DD-PBE0 on HSE06 geometries run on monoclinic hafnium(IV) oxide in P2_1/c, Nb-for-Hf substitution next to the F interstitial (Nb_Hf–F_i), charge +1, spin 1/2, about C1 symmetry finished: total spin-up minus spin-down population of the F atoms = 0.09 electrons, total spin-up minus spin-down population of the Hf atoms = -0.02 electrons, total spin-up minus spin-down population of the Nb atoms = 0.00 electrons, total spin-up minus spin-down population of the O atoms = 0.93 electrons
HSE06 run on monoclinic ZrO2 in P21/c, F on O's site next to Ga on Zr's site, charge -1, spin 1/2, on the O site with 3 Zr at a mean 2.09 Å, about C1 symmetry (remark: this charge is never the stable one) finished: total spin-up minus spin-down population of the F atoms = 0.05 electrons, total spin-up minus spin-down population of the Ga atoms = 0.49 electrons, total spin-up minus spin-down population of the O atoms = 0.34 electrons, total spin-up minus spin-down population of the Zr atoms = 0.12 electrons
DD-PBE0 on HSE06 geometries run on hafnium zirconate in Pc, F-for-O substitution next to a F-for-O substitution (F_O–F_O), polar orthorhombic phase, Hf and Zr in alternate (001) planes, charge +1, spin 1/2, on the O site with 1 Hf and 2 Zr at a mean 2.11 Å and the O site with 2 Hf and 1 Zr at a mean 2.11 Å, about C1 symmetry (remark: this charge is never the stable one) finished: total spin-up minus spin-down population of the F atoms = 0.04 electrons, total spin-up minus spin-down population of the Hf atoms = 0.10 electrons, total spin-up minus spin-down population of the O atoms = 0.26 electrons, total spin-up minus spin-down population of the Zr atoms = 0.60 electrons
HSE06 run on wurtzite gallium mononitride in P6_3mc, F-for-N substitution next to a Mn-for-Ga substitution (F_N–Mn_Ga), charge +2, spin 2, about Cs symmetry finished: total spin-up minus spin-down population of the F atoms = 0.05 electrons, total spin-up minus spin-down population of the Ga atoms = 0.08 electrons, total spin-up minus spin-down population of the Mn atoms = 3.88 electrons, total spin-up minus spin-down population of the N atoms = -0.02 electrons
PBEsol on HSE06 geometries run on MgO in Fm-3m, F on O's site next to Ti on Mg's site, charge +1, spin 1, about C4v symmetry finished: total spin-up minus spin-down population of the F atoms = 0.06 electrons, total spin-up minus spin-down population of the Mg atoms = 0.08 electrons, total spin-up minus spin-down population of the O atoms = 0.24 electrons, total spin-up minus spin-down population of the Ti atoms = 1.61 electrons